Computed values

Q: What does r2SCAN ΔSCF on r2SCAN+rVV10 geometries give for a C atom (bonded to 3 H and Si; one of 3 alike) of intact adsorbed SiMe3(NH2) on bare Cu(111) (coverage 1.14 per nm²) (remark: not checked against measurements)?
A: The initial-state part of the C 1s shift (relative to C bonded to 3 H and Si in gaseous SiMe3(NH2), after adding the adsorbate-free surface's work function) is 1.38 eV.